Calculated properties

r2SCAN run on YPd4Si2 (space group No. 136) finished: formation energy = -0.86 eV/atom